Simulation summary

ordered In1.5Al0.5O3 in R3, sheared by +4.5% between the [11-20] and [0001] axes; SevenNet-0 (machine-learned potential); ΔE vs. the undeformed cell 4.548 meV atom⁻¹; shear stress τ 2.681 GPa